Relaxed structures from a DFT study of cleavage through a sheet of W on Rh sites in the (111) plane of Rh (Fm-3m); 4.0 W per nm² or 1 per 4 primitive cells of the plane, neutral cell, cut between atomic planes 2.19 Å apart

They can include metastable forms, forms that only their symmetry keeps from distorting, and reference structures, such as a clean host or a free molecule. Many lattices were held, and may come from another functional. Learned potentials proposed many of the starting structures, and made any amorphous part.

A slab (27 Rh and 1 W atoms), relaxed in r2SCAN with the first 4 atoms held:
28
Lattice="5.3743 0 0 2.6871 4.6543 0 0 0 25.7" pbc="T T F"
Rh 1.344 0.775 12.832
Rh 4.031 0.775 12.832
Rh 2.687 3.102 12.832
Rh 5.374 3.102 12.832
Rh 1.344 0.775 6.288
Rh 4.031 0.773 6.297
Rh 2.685 3.104 6.297
Rh 5.377 3.104 6.297
Rh 2.688 1.551 8.441
Rh 5.374 1.551 8.441
Rh 4.031 3.878 8.441
Rh 6.718 3.878 8.444
Rh 1.344 2.327 10.617
Rh 4.031 2.327 10.623
Rh 2.687 4.654 10.617
Rh 5.375 4.654 10.617
Rh 6.718 3.878 14.974
Rh 2.688 1.551 15.052
Rh 5.374 1.552 15.052
Rh 4.031 3.877 15.052
Rh 4.031 2.327 17.243
Rh 0.005 0.004 17.261
Rh 2.681 0.002 17.261
Rh 1.345 2.32 17.261
W 1.344 0.775 19.299
Rh 4.016 0.795 19.421
Rh 2.712 3.105 19.421
Rh 5.365 3.079 19.421

A periodic cell of the crystal with a sheet of the guest (Rh27W), relaxed in r2SCAN:
{"group": "R-3m", "cell": {"a": 5.374, "c": 46.255}, "sites": [["Rh", "6c", 0, 0, 0.1429], ["Rh", "6c", 0, 0, 0.2855], ["Rh", "6c", 0, 0, 0.4297], ["Rh", "9e", 0, 0.5, 0], ["Rh", "18h", 0.0001, 0.5, 0.4285], ["Rh", "18h", 0.0003, 0.5002, 0.8571], ["Rh", "18h", 0.0017, 0.5009, 0.7138], ["W", "3a", 0, 0, 0]]}
